Calculated properties

Within r2SCAN meta-GGA, K2Cm2Ti3O10 (I4/mmm) is found to have a calculated band gap with spin-orbit coupling of 2.10 eV.

Within HSE06 hybrid DFT, orthorhombic Pt$_{3}$Pd$_{4}$Mg$_{3}$P$_{2}$ (Cmmm) is found to have a calculated band gap with spin-orbit coupling of 0.00 eV.

Ba2AgAu6Bi (C2/m) was studied in r2SCAN meta-GGA, where its calculated band gap with spin-orbit coupling equals 0.00 eV.

hexagonal ZrHfSbAs (P$\bar{6}$m2) was studied in r2SCAN meta-GGA, where its calculated band gap with spin-orbit coupling equals 0.00 eV.

Within r2SCAN+rVV10, orthorhombic Tl$_{5}$GeTe$_{4}$Br$_{2}$ (Amm2) is found to have a calculated band gap with spin-orbit coupling of 0.00 eV.

Within HSE06 hybrid DFT, tetragonal Pd$_{3}$NiCa$_{2}$Sb$_{4}$ (P$\bar{4}$m2) is found to have a calculated band gap with spin-orbit coupling of 0.00 eV.

W2CrIr9 (P4/mmm) was studied in r2SCAN meta-GGA, where its calculated band gap with spin-orbit coupling equals 0.00 eV.

Within HSE06 hybrid DFT, monoclinic IrMgP (P2$_{1}$/c) is found to have a calculated band gap with spin-orbit coupling of 0.00 eV.